DFT results

Q: What does GGA-PBEsol give for yttrium scandium gallium garnet (Y3Sc2Ga3O12)?
A: The bulk modulus is 161 GPa.

Task: estimate the r²SCAN+rVV10 result for La2C2N (space group No. 12).
Answer: magnetic moment 0.00 μB/atom

Q: What does r²SCAN give for PdGeTeO6 (space group No. 149)?
A: The largest atomic moment is 1.36 μB, the magnetisation is 0.00 T and the lead of parallel spins over the best other order is -42 meV per magnetic atom.

Q: What does r²SCAN+rVV10 give for CuNi2CoTe8 (space group No. 164)?
A: The volume is 22.7 Å³/atom.

Task: estimate the r²SCAN, without spin-orbit coupling, averaged at 300 K, over all directions result for orpiment (As2S3) (space group P21/c).
Answer: mean hole mass 0.90 mₑ

Task: estimate the HSE result for BaYSnP3 (space group No. 63).
Answer: calculated least direct gap 0.85 eV and calculated band gap with spin-orbit coupling 0.65 eV

Q: What does r²SCAN give for Sn2Si5O12 (space group No. 121)?
A: The magnetic moment is 0.00 μB/atom.

Q: What does r²SCAN give for Na26InNb7O32 (space group No. 1)?
A: The calculated band gap is 3.24 eV.